Simulation summary

* BaSn(BO3)2 (P6_3/m): r2SCAN formation energy -2.6 eV/atom
* PdBi (I4_1/a): r2SCAN formation energy -0.2 eV/atom